DFT results

CAM-B3LYP run on hexagonal diamond elemental silicon (space group P6_3/mmc), -0.75% biaxial strain in the (0001) plane finished: theoretical Eg = 3.8 eV; vs experimental value: unstrained Si (4H, P63/mmc): optical gap 1.2 eV (single crystal)
SG4 run on SnTe2 (space group R-3m), on the lattice of TiTe2 finished: theoretical Eg = 0.0 eV